Relaxed structures from a DFT study of these cases:
- H2 adsorbed on a full inhibitor layer of N,N-dimethylaniline (bound by PhNMe2 → C8H10N* + ½ H2; 2.2 per nm²) on bare TiN(100)
- the reaction C8H10N* + H2 → PhNMe2 + H* at a full inhibitor layer of N,N-dimethylaniline (bound by PhNMe2 → C8H10N* + ½ H2; 2.2 per nm²) on bare TiN(100)

They can include metastable forms and reference structures, such as a clean host or a free molecule. Learned potentials proposed many of the starting structures, and made any amorphous part.

A slab (C32H40N84Ti80), relaxed in r2SCAN+rVV10 with the first 80 atoms held:
236
Lattice="13.3585 0 0 0 13.3585 0 0 0 27.5" pbc="T T F"
N 0 0 6
N 6.679 0 6
Ti 4.676 0.668 6
Ti 11.355 0.668 6
N 2.672 1.336 6
N 9.351 1.336 6
Ti 0.668 2.004 6
Ti 7.347 2.004 6
N 5.343 2.672 6
N 12.023 2.672 6
Ti 3.34 3.34 6
Ti 10.019 3.34 6
N 1.336 4.008 6
N 8.015 4.008 6
Ti 6.011 4.676 6
Ti 12.691 4.676 6
N 4.008 5.343 6
N 10.687 5.343 6
Ti 2.004 6.011 6
Ti 8.683 6.011 6
N 0 6.679 6
N 6.679 6.679 6
Ti 4.676 7.347 6
Ti 11.355 7.347 6
N 2.672 8.015 6
N 9.351 8.015 6
Ti 0.668 8.683 6
Ti 7.347 8.683 6
N 5.343 9.351 6
N 12.023 9.351 6
Ti 3.34 10.019 6
Ti 10.019 10.019 6
N 1.336 10.687 6
N 8.015 10.687 6
Ti 6.011 11.355 6
Ti 12.691 11.355 6
N 4.008 12.023 6
N 10.687 12.023 6
Ti 2.004 12.691 6
Ti 8.683 12.691 6
Ti 0 0 8.112
Ti 6.679 0 8.112
N 4.676 0.668 8.112
N 11.355 0.668 8.112
Ti 2.672 1.336 8.112
Ti 9.351 1.336 8.112
N 0.668 2.004 8.112
N 7.347 2.004 8.112
Ti 5.343 2.672 8.112
Ti 12.023 2.672 8.112
N 3.34 3.34 8.112
N 10.019 3.34 8.112
Ti 1.336 4.008 8.112
Ti 8.015 4.008 8.112
N 6.011 4.676 8.112
N 12.691 4.676 8.112
Ti 4.008 5.343 8.112
Ti 10.687 5.343 8.112
N 2.004 6.011 8.112
N 8.683 6.011 8.112
Ti 0 6.679 8.112
Ti 6.679 6.679 8.112
N 4.676 7.347 8.112
N 11.355 7.347 8.112
Ti 2.672 8.015 8.112
Ti 9.351 8.015 8.112
N 0.668 8.683 8.112
N 7.347 8.683 8.112
Ti 5.343 9.351 8.112
Ti 12.023 9.351 8.112
N 3.34 10.019 8.112
N 10.019 10.019 8.112
Ti 1.336 10.687 8.112
Ti 8.015 10.687 8.112
N 6.011 11.355 8.112
N 12.691 11.355 8.112
Ti 4.008 12.023 8.112
Ti 10.687 12.023 8.112
N 2.004 12.691 8.112
N 8.683 12.691 8.112
N 0.001 0.006 10.247
N 6.68 0.006 10.247
Ti 4.701 0.657 10.229
Ti 11.381 0.658 10.229
N 2.68 1.338 10.241
N 9.359 1.338 10.24
Ti 0.67 1.997 10.238
Ti 7.348 1.997 10.238
N 5.343 2.671 10.242
N 12.022 2.672 10.242
Ti 3.336 3.378 10.229
Ti 10.016 3.377 10.229
Ti 6.005 4.675 10.238
Ti 12.686 4.675 10.238
N 4.011 5.342 10.246
N 10.69 5.341 10.246
Ti 2.02 5.988 10.228
Ti 8.699 5.989 10.229
N 0.002 6.681 10.242
N 6.682 6.681 10.242
Ti 4.656 7.315 10.216
Ti 11.335 7.314 10.215
N 2.668 8.015 10.239
N 9.348 8.015 10.239
Ti 0.672 8.699 10.23
Ti 7.352 8.7 10.23
N 5.338 9.351 10.243
N 12.018 9.351 10.243
Ti 3.326 10.031 10.233
Ti 10.006 10.032 10.234
N 1.338 10.686 10.249
N 8.018 10.685 10.249
Ti 6.043 11.375 10.226
Ti 12.722 11.376 10.226
N 4.007 12.025 10.239
N 10.686 12.027 10.24
Ti 1.966 12.685 10.231
Ti 8.645 12.684 10.231
N 1.33 4.003 10.254
N 8.009 4.003 10.254
Ti 2.666 1.341 12.223
Ti 9.346 1.341 12.223
Ti 5.357 2.67 12.231
Ti 12.037 2.671 12.231
Ti 6.666 6.68 12.225
Ti 13.345 6.68 12.225
Ti 2.668 8.012 12.233
Ti 9.349 8.012 12.233
Ti 5.341 9.348 12.221
Ti 12.022 9.348 12.221
Ti 4.018 12.026 12.231
Ti 10.695 12.025 12.231
N 3.354 3.329 12.333
N 10.033 3.33 12.332
Ti 1.36 4.023 12.346
Ti 8.039 4.023 12.346
N 1.981 6.024 12.32
N 8.66 6.025 12.32
N 4.676 7.357 12.338
N 11.356 7.357 12.337
Ti 1.333 10.701 12.349
Ti 8.011 10.7 12.349
N 6 11.332 12.324
N 12.679 11.332 12.325
N 2.019 12.701 12.331
N 8.699 12.701 12.331
N 4.669 0.673 12.353
N 11.348 0.673 12.353
N 0.673 2.002 12.383
N 7.352 2.003 12.383
N 6.012 4.681 12.379
N 12.691 4.681 12.379
Ti 3.997 5.327 12.448
Ti 10.676 5.327 12.448
N 0.658 8.676 12.378
N 7.338 8.676 12.378
N 3.347 10.014 12.376
N 10.027 10.014 12.376
Ti 0.017 13.341 12.453
Ti 6.697 13.34 12.452
C 3.579 5.562 14.62
C 10.259 5.562 14.62
C 6.523 12.927 14.626
C 13.201 12.928 14.626
H 1.878 1.896 14.737
H 8.557 1.896 14.737
N 1.646 3.997 14.732
N 8.325 3.998 14.732
N 1.391 10.971 14.73
N 8.07 10.969 14.73
H 3.507 11.135 14.726
H 10.186 11.134 14.726
H 3.412 2.844 14.762
H 10.091 2.845 14.762
H 6.505 2.994 14.808
H 13.184 2.993 14.807
H 2.301 9.085 14.786
H 8.982 9.085 14.787
H 2.615 12.694 14.752
H 9.294 12.693 14.751
H 5.196 1.243 14.864
H 11.874 1.243 14.864
H 5.247 6.905 14.864
H 11.927 6.903 14.864
C 2.393 2.779 15.134
C 9.072 2.78 15.134
H 6.368 4.74 15.093
H 13.048 4.739 15.095
H 0.558 9.062 15.131
H 7.238 9.061 15.131
C 2.639 11.673 15.124
C 9.318 11.672 15.123
C 5.599 0.35 15.338
C 12.277 0.351 15.338
C 0.288 3.854 15.291
C 6.967 3.855 15.291
C 2.394 5.152 15.269
C 9.073 5.153 15.269
C 4.318 6.542 15.304
C 10.998 6.542 15.304
C 1.487 9.609 15.291
C 8.167 9.608 15.291
C 0.284 11.771 15.302
C 6.963 11.769 15.302
H 2.413 2.697 16.228
H 9.092 2.698 16.228
H 2.728 11.698 16.215
H 9.407 11.698 16.215
H 0.308 3.645 16.367
H 6.986 3.647 16.367
C 1.945 5.76 16.442
C 8.624 5.762 16.441
H 1.735 9.618 16.357
H 8.414 9.617 16.357
C 3.915 7.128 16.503
C 10.596 7.128 16.503
C 5.117 0.035 16.606
C 11.797 0.036 16.606
C 6.454 11.406 16.55
C 13.135 11.408 16.551
H 1.012 5.47 16.904
H 7.69 5.472 16.903
H 4.53 7.887 16.976
H 11.212 7.886 16.977
H 0.101 10.503 17.047
H 6.778 10.5 17.045
H 4.404 0.687 17.101
H 11.084 0.688 17.101
C 2.701 6.756 17.056
C 9.381 6.757 17.056
C 5.529 12.214 17.204
C 12.21 12.217 17.205
H 2.34 7.216 17.969
H 9.02 7.218 17.968
H 5.149 11.919 18.175
H 11.831 11.922 18.177

A slab (C32H42N84Ti80), relaxed in r2SCAN+rVV10 with the first 80 atoms held:
238
Lattice="13.3585 0 0 0 13.3585 0 0 0 27.5" pbc="T T F"
N 0 0 6
N 6.679 0 6
Ti 4.676 0.668 6
Ti 11.355 0.668 6
N 2.672 1.336 6
N 9.351 1.336 6
Ti 0.668 2.004 6
Ti 7.347 2.004 6
N 5.343 2.672 6
N 12.023 2.672 6
Ti 3.34 3.34 6
Ti 10.019 3.34 6
N 1.336 4.008 6
N 8.015 4.008 6
Ti 6.011 4.676 6
Ti 12.691 4.676 6
N 4.008 5.343 6
N 10.687 5.343 6
Ti 2.004 6.011 6
Ti 8.683 6.011 6
N 0 6.679 6
N 6.679 6.679 6
Ti 4.676 7.347 6
Ti 11.355 7.347 6
N 2.672 8.015 6
N 9.351 8.015 6
Ti 0.668 8.683 6
Ti 7.347 8.683 6
N 5.343 9.351 6
N 12.023 9.351 6
Ti 3.34 10.019 6
Ti 10.019 10.019 6
N 1.336 10.687 6
N 8.015 10.687 6
Ti 6.011 11.355 6
Ti 12.691 11.355 6
N 4.008 12.023 6
N 10.687 12.023 6
Ti 2.004 12.691 6
Ti 8.683 12.691 6
Ti 0 0 8.112
Ti 6.679 0 8.112
N 4.676 0.668 8.112
N 11.355 0.668 8.112
Ti 2.672 1.336 8.112
Ti 9.351 1.336 8.112
N 0.668 2.004 8.112
N 7.347 2.004 8.112
Ti 5.343 2.672 8.112
Ti 12.023 2.672 8.112
N 3.34 3.34 8.112
N 10.019 3.34 8.112
Ti 1.336 4.008 8.112
Ti 8.015 4.008 8.112
N 6.011 4.676 8.112
N 12.691 4.676 8.112
Ti 4.008 5.343 8.112
Ti 10.687 5.343 8.112
N 2.004 6.011 8.112
N 8.683 6.011 8.112
Ti 0 6.679 8.112
Ti 6.679 6.679 8.112
N 4.676 7.347 8.112
N 11.355 7.347 8.112
Ti 2.672 8.015 8.112
Ti 9.351 8.015 8.112
N 0.668 8.683 8.112
N 7.347 8.683 8.112
Ti 5.343 9.351 8.112
Ti 12.023 9.351 8.112
N 3.34 10.019 8.112
N 10.019 10.019 8.112
Ti 1.336 10.687 8.112
Ti 8.015 10.687 8.112
N 6.011 11.355 8.112
N 12.691 11.355 8.112
Ti 4.008 12.023 8.112
Ti 10.687 12.023 8.112
N 2.004 12.691 8.112
N 8.683 12.691 8.112
N 0.001 0.006 10.246
N 6.68 0.006 10.248
Ti 4.702 0.657 10.23
Ti 11.381 0.659 10.228
N 2.68 1.338 10.241
N 9.359 1.338 10.241
Ti 0.67 1.998 10.238
Ti 7.348 1.997 10.238
N 5.343 2.671 10.243
N 12.023 2.672 10.242
Ti 3.336 3.377 10.229
Ti 10.015 3.377 10.229
Ti 6.006 4.675 10.238
Ti 12.686 4.676 10.238
N 4.011 5.342 10.245
N 10.69 5.342 10.245
Ti 2.02 5.987 10.228
Ti 8.7 5.989 10.229
N 0.002 6.682 10.242
N 6.682 6.681 10.242
Ti 4.656 7.315 10.215
Ti 11.336 7.314 10.215
N 2.668 8.015 10.24
N 9.348 8.015 10.239
Ti 0.673 8.699 10.23
Ti 7.352 8.7 10.23
N 5.338 9.351 10.243
N 12.018 9.351 10.243
Ti 3.325 10.032 10.234
Ti 10.006 10.032 10.233
N 1.338 10.686 10.249
N 8.018 10.686 10.248
Ti 6.044 11.376 10.226
Ti 12.721 11.376 10.226
N 4.006 12.026 10.24
N 10.686 12.026 10.24
Ti 1.967 12.684 10.231
Ti 8.645 12.684 10.231
N 1.33 4.003 10.254
N 8.009 4.003 10.254
Ti 2.666 1.341 12.224
Ti 9.345 1.341 12.224
Ti 5.357 2.671 12.232
Ti 12.037 2.672 12.231
Ti 6.666 6.681 12.225
Ti 13.345 6.68 12.225
Ti 2.669 8.011 12.234
Ti 9.349 8.013 12.233
Ti 5.341 9.348 12.221
Ti 12.021 9.348 12.22
Ti 4.018 12.025 12.232
Ti 10.695 12.026 12.23
N 3.354 3.329 12.333
N 10.034 3.33 12.331
Ti 1.361 4.024 12.346
Ti 8.04 4.023 12.346
N 1.981 6.025 12.321
N 8.66 6.025 12.319
N 4.677 7.357 12.337
N 11.356 7.357 12.337
Ti 1.331 10.701 12.348
Ti 8.011 10.7 12.347
N 6 11.332 12.325
N 12.679 11.332 12.325
N 2.019 12.701 12.333
N 8.699 12.701 12.332
N 4.669 0.673 12.355
N 11.348 0.674 12.351
N 0.673 2.003 12.383
N 7.353 2.003 12.384
N 6.012 4.681 12.379
N 12.691 4.681 12.379
Ti 3.997 5.327 12.447
Ti 10.677 5.329 12.448
N 0.658 8.676 12.377
N 7.338 8.676 12.377
N 3.347 10.014 12.378
N 10.027 10.014 12.376
Ti 0.017 13.341 12.451
Ti 6.699 13.341 12.453
C 3.586 5.562 14.619
C 10.258 5.567 14.62
C 6.521 12.919 14.629
C 13.193 12.931 14.623
H 1.876 1.898 14.736
H 8.577 1.898 14.745
N 1.65 4 14.734
N 8.33 3.998 14.73
N 1.369 10.964 14.731
N 8.067 10.963 14.727
H 3.487 11.113 14.738
H 10.18 11.153 14.72
H 3.413 2.841 14.758
H 10.104 2.858 14.75
H 6.518 2.979 14.81
H 13.183 3.004 14.806
H 2.262 9.069 14.787
H 9.004 9.092 14.789
H 2.606 12.678 14.758
H 9.271 12.702 14.754
H 5.197 1.236 14.878
H 11.873 1.254 14.855
H 5.257 6.899 14.86
H 11.929 6.904 14.87
C 2.395 2.78 15.133
C 9.089 2.788 15.132
H 6.368 4.723 15.1
H 13.056 4.749 15.103
H 7.26 9.043 15.124
H 0.519 9.065 15.131
C 2.62 11.657 15.131
C 9.307 11.68 15.121
C 5.588 0.333 15.341
C 12.271 0.36 15.331
C 6.975 3.843 15.293
C 0.293 3.86 15.294
C 2.403 5.152 15.272
C 9.072 5.156 15.266
C 4.329 6.538 15.303
C 10.998 6.543 15.308
C 1.453 9.601 15.292
C 8.179 9.604 15.289
C 6.949 11.75 15.294
C 0.266 11.772 15.301
H 2.418 2.697 16.227
H 9.118 2.712 16.225
H 2.702 11.683 16.223
H 9.397 11.702 16.213
H 0.312 3.645 16.369
H 7.001 3.633 16.369
C 1.961 5.757 16.449
C 8.62 5.765 16.438
H 1.699 9.607 16.358
H 8.419 9.618 16.357
C 3.934 7.12 16.506
C 10.593 7.128 16.506
C 6.411 11.36 16.521
C 13.11 11.413 16.548
C 11.784 0.049 16.597
C 5.08 13.351 16.592
H 1.029 5.465 16.915
H 7.685 5.474 16.897
H 4.553 7.876 16.979
H 11.209 7.885 16.983
H 6.723 10.444 17.005
H 0.068 10.505 17.044
H 4.361 0.638 17.087
H 11.073 0.706 17.088
C 2.722 6.747 17.064
C 9.378 6.757 17.056
C 5.474 12.157 17.172
C 12.188 12.227 17.198
H 7.866 0.473 17.387
H 8.447 0.645 17.82
H 2.367 7.205 17.981
H 9.015 7.217 17.969
H 5.075 11.845 18.13
H 11.802 11.935 18.168

A slab (C32H42N84Ti80), relaxed in r2SCAN+rVV10 with the first 80 atoms held:
238
Lattice="13.3585 0 0 0 13.3585 0 0 0 27.5" pbc="T T F"
N 0 0 6
N 6.679 0 6
Ti 4.676 0.668 6
Ti 11.355 0.668 6
N 2.672 1.336 6
N 9.351 1.336 6
Ti 0.668 2.004 6
Ti 7.347 2.004 6
N 5.343 2.672 6
N 12.023 2.672 6
Ti 3.34 3.34 6
Ti 10.019 3.34 6
N 1.336 4.008 6
N 8.015 4.008 6
Ti 6.011 4.676 6
Ti 12.691 4.676 6
N 4.008 5.343 6
N 10.687 5.343 6
Ti 2.004 6.011 6
Ti 8.683 6.011 6
N 0 6.679 6
N 6.679 6.679 6
Ti 4.676 7.347 6
Ti 11.355 7.347 6
N 2.672 8.015 6
N 9.351 8.015 6
Ti 0.668 8.683 6
Ti 7.347 8.683 6
N 5.343 9.351 6
N 12.023 9.351 6
Ti 3.34 10.019 6
Ti 10.019 10.019 6
N 1.336 10.687 6
N 8.015 10.687 6
Ti 6.011 11.355 6
Ti 12.691 11.355 6
N 4.008 12.023 6
N 10.687 12.023 6
Ti 2.004 12.691 6
Ti 8.683 12.691 6
Ti 0 0 8.112
Ti 6.679 0 8.112
N 4.676 0.668 8.112
N 11.355 0.668 8.112
Ti 2.672 1.336 8.112
Ti 9.351 1.336 8.112
N 0.668 2.004 8.112
N 7.347 2.004 8.112
Ti 5.343 2.672 8.112
Ti 12.023 2.672 8.112
N 3.34 3.34 8.112
N 10.019 3.34 8.112
Ti 1.336 4.008 8.112
Ti 8.015 4.008 8.112
N 6.011 4.676 8.112
N 12.691 4.676 8.112
Ti 4.008 5.343 8.112
Ti 10.687 5.343 8.112
N 2.004 6.011 8.112
N 8.683 6.011 8.112
Ti 0 6.679 8.112
Ti 6.679 6.679 8.112
N 4.676 7.347 8.112
N 11.355 7.347 8.112
Ti 2.672 8.015 8.112
Ti 9.351 8.015 8.112
N 0.668 8.683 8.112
N 7.347 8.683 8.112
Ti 5.343 9.351 8.112
Ti 12.023 9.351 8.112
N 3.34 10.019 8.112
N 10.019 10.019 8.112
Ti 1.336 10.687 8.112
Ti 8.015 10.687 8.112
N 6.011 11.355 8.112
N 12.691 11.355 8.112
Ti 4.008 12.023 8.112
Ti 10.687 12.023 8.112
N 2.004 12.691 8.112
N 8.683 12.691 8.112
N -0.001 0.007 10.246
N 6.68 0.007 10.24
Ti 4.702 0.66 10.228
Ti 11.371 0.663 10.236
N 2.68 1.339 10.24
N 9.359 1.337 10.245
Ti 0.667 1.995 10.239
N 5.347 2.671 10.245
N 12.02 2.67 10.249
Ti 3.336 3.378 10.229
Ti 6.005 4.673 10.24
Ti 12.682 4.672 10.238
N 4.01 5.342 10.247
N 10.689 5.337 10.247
Ti 2.019 5.988 10.226
Ti 8.701 5.986 10.222
N 0.003 6.68 10.238
N 6.681 6.681 10.237
Ti 4.654 7.316 10.215
Ti 11.338 7.315 10.208
N 2.668 8.014 10.238
N 9.348 8.014 10.236
Ti 0.674 8.7 10.229
Ti 7.352 8.699 10.227
N 5.338 9.35 10.236
N 12.019 9.351 10.239
Ti 3.326 10.029 10.233
Ti 10.005 10.028 10.23
N 1.34 10.687 10.248
Ti 6.041 11.372 10.224
Ti 12.724 11.376 10.222
N 4.006 12.026 10.238
N 10.686 12.024 10.239
Ti 1.968 12.686 10.228
Ti 8.647 12.69 10.238
Ti 7.361 1.996 10.253
Ti 10.011 3.363 10.254
N 1.329 4.002 10.254
N 8.01 4.002 10.268
N 8.017 10.687 10.254
Ti 2.671 1.343 12.222
Ti 5.363 2.671 12.235
Ti 12.031 2.674 12.241
Ti 6.662 6.682 12.215
Ti 13.346 6.682 12.22
Ti 2.669 8.013 12.233
Ti 9.354 8.012 12.225
Ti 5.343 9.347 12.215
Ti 12.024 9.345 12.217
Ti 4.011 12.022 12.227
Ti 10.704 12.009 12.223
N 11.36 0.662 12.341
Ti 9.341 1.316 12.267
N 3.354 3.333 12.335
Ti 1.357 4.02 12.344
N 1.977 6.024 12.311
N 8.662 6.031 12.301
N 4.677 7.357 12.337
N 11.36 7.362 12.311
Ti 1.333 10.7 12.345
N 5.995 11.332 12.335
N 12.682 11.331 12.325
N 2.019 12.702 12.325
N 8.697 12.675 12.334
N 4.665 0.672 12.358
N 0.673 2.003 12.384
N 7.349 2.009 12.395
N 10.03 3.331 12.385
Ti 8.045 4.044 12.368
N 6.008 4.685 12.373
N 12.691 4.683 12.38
Ti 3.988 5.335 12.45
Ti 10.685 5.333 12.445
N 0.659 8.676 12.38
N 7.341 8.673 12.362
N 3.346 10.014 12.376
N 10.029 10.012 12.369
Ti 8.003 10.704 12.355
Ti 6.67 13.329 12.427
Ti 0.022 13.344 12.453
H 9.105 0.6 14.392
H 9.827 0.824 14.423
C 3.508 5.627 14.617
C 10.322 5.755 14.601
C 13.214 12.928 14.634
C 6.636 13.115 14.604
H 1.921 1.889 14.739
N 1.637 3.983 14.729
N 1.415 10.987 14.731
H 3.522 11.2 14.701
H 2.597 12.74 14.734
H 5.48 1.565 14.755
H 3.432 2.872 14.761
H 13.202 2.933 14.779
N 8.251 4.402 14.801
H 12.132 6.91 14.804
H 5.074 7.089 14.838
H 7.532 8.81 14.822
H 2.382 9.133 14.798
N 7.846 10.9 14.797
H 11.892 1.243 14.893
H 6.316 3.621 14.906
H 6.051 9.8 14.917
H 9.701 9.895 14.874
H 9.872 3.067 14.962
H 6.386 5.374 15.041
H 9.806 11.666 15.014
H 8.248 2.332 15.126
C 2.415 2.786 15.134
H 13.018 4.673 15.09
H 0.639 9.055 15.127
C 2.649 11.722 15.111
C 9.084 5.534 15.239
C 11.151 6.699 15.231
C 7.091 9.709 15.249
C 12.265 0.323 15.341
C 5.978 0.776 15.319
C 0.279 3.799 15.278
C 6.879 4.451 15.329
C 2.346 5.159 15.271
C 4.182 6.659 15.293
C 1.548 9.631 15.295
C 9.234 10.781 15.302
C 0.284 11.755 15.292
C 8.873 3.187 15.375
C 7.196 12.104 15.395
H 2.436 2.705 16.228
H 2.752 11.751 16.203
C 8.67 6.302 16.331
H 7.09 9.618 16.34
H 0.297 3.575 16.351
H 6.855 4.349 16.42
C 10.782 7.439 16.352
H 1.783 9.649 16.364
H 9.27 10.699 16.393
H 8.936 3.276 16.467
C 1.878 5.734 16.454
C 3.763 7.212 16.501
C 13.082 11.34 16.501
C 11.722 13.311 16.57
C 5.904 0.841 16.703
H 7.696 6.161 16.78
H 11.466 8.165 16.781
C 7.143 12.154 16.793
H 0.966 5.389 16.922
C 9.514 7.263 16.881
H 4.337 8.006 16.968
H 0.037 10.42 16.977
H 10.98 0.579 17.056
C 2.585 6.762 17.072
C 12.114 12.111 17.138
H 5.383 1.658 17.19
H 7.595 11.372 17.391
C 6.511 13.198 17.451
H 9.177 7.852 17.727
H 2.211 7.19 17.995
H 11.692 11.774 18.077
H 6.484 13.219 18.534

A slab (C32H40N84Ti80), relaxed in r2SCAN+rVV10 with the first 80 atoms held:
236
Lattice="13.3585 0 0 0 13.3585 0 0 0 27.5" pbc="T T F"
N 0 0 6
N 6.679 0 6
Ti 4.676 0.668 6
Ti 11.355 0.668 6
N 2.672 1.336 6
N 9.351 1.336 6
Ti 0.668 2.004 6
Ti 7.347 2.004 6
N 5.343 2.672 6
N 12.023 2.672 6
Ti 3.34 3.34 6
Ti 10.019 3.34 6
N 1.336 4.008 6
N 8.015 4.008 6
Ti 6.011 4.676 6
Ti 12.691 4.676 6
N 4.008 5.343 6
N 10.687 5.343 6
Ti 2.004 6.011 6
Ti 8.683 6.011 6
N 0 6.679 6
N 6.679 6.679 6
Ti 4.676 7.347 6
Ti 11.355 7.347 6
N 2.672 8.015 6
N 9.351 8.015 6
Ti 0.668 8.683 6
Ti 7.347 8.683 6
N 5.343 9.351 6
N 12.023 9.351 6
Ti 3.34 10.019 6
Ti 10.019 10.019 6
N 1.336 10.687 6
N 8.015 10.687 6
Ti 6.011 11.355 6
Ti 12.691 11.355 6
N 4.008 12.023 6
N 10.687 12.023 6
Ti 2.004 12.691 6
Ti 8.683 12.691 6
Ti 0 0 8.112
Ti 6.679 0 8.112
N 4.676 0.668 8.112
N 11.355 0.668 8.112
Ti 2.672 1.336 8.112
Ti 9.351 1.336 8.112
N 0.668 2.004 8.112
N 7.347 2.004 8.112
Ti 5.343 2.672 8.112
Ti 12.023 2.672 8.112
N 3.34 3.34 8.112
N 10.019 3.34 8.112
Ti 1.336 4.008 8.112
Ti 8.015 4.008 8.112
N 6.011 4.676 8.112
N 12.691 4.676 8.112
Ti 4.008 5.343 8.112
Ti 10.687 5.343 8.112
N 2.004 6.011 8.112
N 8.683 6.011 8.112
Ti 0 6.679 8.112
Ti 6.679 6.679 8.112
N 4.676 7.347 8.112
N 11.355 7.347 8.112
Ti 2.672 8.015 8.112
Ti 9.351 8.015 8.112
N 0.668 8.683 8.112
N 7.347 8.683 8.112
Ti 5.343 9.351 8.112
Ti 12.023 9.351 8.112
N 3.34 10.019 8.112
N 10.019 10.019 8.112
Ti 1.336 10.687 8.112
Ti 8.015 10.687 8.112
N 6.011 11.355 8.112
N 12.691 11.355 8.112
Ti 4.008 12.023 8.112
Ti 10.687 12.023 8.112
N 2.004 12.691 8.112
N 8.683 12.691 8.112
N 0.001 0.006 10.246
N 6.68 0.006 10.247
Ti 4.701 0.658 10.229
Ti 11.38 0.658 10.228
N 2.681 1.338 10.241
N 9.36 1.338 10.24
Ti 0.67 1.996 10.238
Ti 7.349 1.995 10.238
N 5.344 2.671 10.242
N 12.023 2.671 10.242
Ti 3.337 3.377 10.229
Ti 10.017 3.377 10.229
Ti 6.006 4.675 10.239
Ti 12.685 4.675 10.238
N 4.01 5.342 10.246
N 10.69 5.342 10.245
Ti 2.02 5.988 10.228
Ti 8.698 5.988 10.228
N 0.002 6.681 10.242
N 6.681 6.681 10.242
Ti 4.656 7.315 10.216
Ti 11.335 7.315 10.215
N 2.669 8.015 10.239
N 9.348 8.014 10.239
Ti 0.673 8.699 10.23
Ti 7.353 8.699 10.23
N 5.339 9.35 10.243
N 12.018 9.351 10.243
Ti 3.327 10.031 10.234
Ti 10.006 10.03 10.233
N 1.339 10.686 10.249
N 8.018 10.686 10.248
Ti 6.042 11.375 10.226
Ti 12.721 11.375 10.226
N 4.007 12.026 10.24
N 10.686 12.025 10.239
Ti 1.967 12.685 10.231
Ti 8.646 12.685 10.231
N 1.33 4.003 10.254
N 8.009 4.002 10.254
Ti 2.666 1.342 12.223
Ti 9.346 1.341 12.223
Ti 5.358 2.67 12.231
Ti 12.037 2.67 12.231
Ti 6.665 6.68 12.225
Ti 13.345 6.68 12.224
Ti 2.669 8.012 12.233
Ti 9.349 8.011 12.233
Ti 5.342 9.348 12.221
Ti 12.021 9.349 12.221
Ti 4.016 12.026 12.231
Ti 10.696 12.026 12.231
N 3.354 3.329 12.333
N 10.034 3.329 12.332
Ti 1.36 4.024 12.346
Ti 8.04 4.023 12.346
N 1.981 6.024 12.32
N 8.66 6.024 12.32
N 4.677 7.357 12.338
N 11.356 7.357 12.337
Ti 1.331 10.7 12.349
Ti 8.011 10.699 12.348
N 6 11.332 12.324
N 12.679 11.332 12.326
N 2.02 12.701 12.332
N 8.699 12.7 12.332
N 4.669 0.673 12.353
N 11.348 0.673 12.352
N 0.673 2.003 12.382
N 7.353 2.002 12.383
N 6.012 4.681 12.38
N 12.692 4.681 12.379
Ti 3.997 5.326 12.449
Ti 10.677 5.326 12.448
N 0.658 8.676 12.378
N 7.338 8.675 12.377
N 3.347 10.015 12.377
N 10.027 10.014 12.376
Ti 0.017 13.339 12.451
Ti 6.699 13.341 12.453
C 3.582 5.559 14.62
C 10.259 5.564 14.619
C 6.52 12.921 14.626
C 13.196 12.926 14.624
H 1.868 1.898 14.738
H 8.563 1.896 14.736
N 1.644 4 14.733
N 8.328 3.997 14.732
N 1.384 10.969 14.73
N 8.055 10.956 14.725
H 3.501 11.135 14.739
H 10.17 11.131 14.73
H 3.406 2.839 14.761
H 10.095 2.846 14.762
H 6.508 2.992 14.807
H 13.178 3.002 14.808
H 2.294 9.083 14.785
H 8.982 9.078 14.79
H 2.608 12.694 14.757
H 9.271 12.685 14.752
H 5.207 1.246 14.873
H 11.87 1.243 14.861
H 5.256 6.893 14.865
H 11.925 6.908 14.861
C 2.387 2.779 15.134
C 9.076 2.78 15.134
H 6.371 4.738 15.095
H 13.048 4.748 15.095
H 7.236 9.039 15.114
H 0.554 9.062 15.144
C 2.63 11.673 15.129
C 9.298 11.664 15.124
C 5.59 0.339 15.335
C 12.272 0.35 15.336
C 0.286 3.861 15.292
C 6.97 3.853 15.291
C 2.396 5.152 15.27
C 9.075 5.152 15.269
C 4.325 6.534 15.306
C 10.997 6.544 15.303
C 1.484 9.609 15.294
C 8.157 9.594 15.286
C 6.939 11.748 15.289
C 0.276 11.768 15.3
H 2.407 2.697 16.228
H 9.096 2.698 16.228
H 2.711 11.697 16.22
H 9.383 11.69 16.216
H 6.99 3.644 16.367
H 0.304 3.652 16.367
C 1.951 5.761 16.444
C 8.627 5.759 16.442
H 1.741 9.623 16.358
H 8.391 9.604 16.355
C 3.926 7.12 16.506
C 10.596 7.128 16.503
C 6.392 11.356 16.512
C 13.125 11.405 16.548
C 11.788 0.034 16.602
C 5.073 13.356 16.582
H 1.016 5.473 16.906
H 7.693 5.467 16.905
H 4.545 7.874 16.981
H 11.21 7.888 16.976
H 6.688 10.433 16.99
H 0.091 10.5 17.044
H 4.352 0.643 17.075
H 11.074 0.686 17.096
C 2.711 6.752 17.059
C 9.382 6.755 17.057
C 5.455 12.157 17.159
C 12.201 12.214 17.201
H 2.352 7.212 17.973
H 9.022 7.214 17.97
H 5.039 11.837 18.107
H 11.819 11.92 18.173
